r²SCAN predicts that HfO2 (space group P21/c) (baddeleyite-type, a < b < c setting, β = 100°, fully relaxed uniaxial tension in the [010] direction) has a transverse strain ε_[100] under an applied tensile strain of 10.9% of -4.2 %, a transverse strain ε_[100] under an applied tensile strain of 11.2% of -4.2 % and a transverse strain ε_[100] under an applied tensile strain of 11.6% of -4.2 %.

r²SCAN predicts that Au (space group Fm-3m) (tensile axis ∥ [100], all other σ_ij = 0) (remark: past the first instability in r2SCAN) has a transverse strain ε_⊥ orthogonal to [010] and the load under an applied tensile strain of 25% of -6.6 %, a transverse strain ε_⊥ orthogonal to [010] and the load under an applied tensile strain of 27.5% of -6.9 %, a transverse strain ε_⊥ orthogonal to [010] and the load under an applied tensile strain of 30% of -7.1 %, a transverse strain ε_⊥ orthogonal to [010] and the load under an applied tensile strain of 32.5% of -7.3 %, a transverse strain ε_⊥ orthogonal to [010] and the load under an applied tensile strain of 35% of -7.5 % and a transverse strain ε_⊥ orthogonal to [010] and the load under an applied tensile strain of 37.5% of -7.7 %.

r²SCAN predicts that an ordered alloy with Se on 1 of 16 Si sites in Si (space group Fd-3m) (neutral Si15Se cell of symmetry F-43m, in tension along [111], other stresses relaxed) (remark: the structure may change to another form before the highest stress) has a transverse strain ε_⊥ orthogonal to [1-10] and the load under an applied tensile strain of 15% of -2.5 %, a transverse strain ε_⊥ orthogonal to [1-10] and the load under an applied tensile strain of 17.5% of -2.6 %, a transverse strain ε_⊥ orthogonal to [1-10] and the load under an applied tensile strain of 18.8% of -2.6 % and a transverse strain ε_⊥ orthogonal to [1-10] and the load under an applied tensile strain of 20% of -2.6 %.

r²SCAN gives TaLiO3 (space group R3c) (structure type LiNbO3, tensile axis ∥ [2-1-10], other σ_ij = 0) a transverse strain ε_⊥ orthogonal to [01-10] and the load under an applied tensile strain of 1% of -0.3 %, a transverse strain ε_⊥ orthogonal to [01-10] and the load under an applied tensile strain of 2.5% of -0.6 %, a transverse strain ε_⊥ orthogonal to [01-10] and the load under an applied tensile strain of 5% of -1.2 %, a transverse strain ε_⊥ orthogonal to [01-10] and the load under an applied tensile strain of 7.5% of -1.5 %, a transverse strain ε_⊥ orthogonal to [01-10] and the load under an applied tensile strain of 8.1% of -1.5 % and a transverse strain ε_⊥ orthogonal to [01-10] and the load under an applied tensile strain of 8.8% of -1.5 %.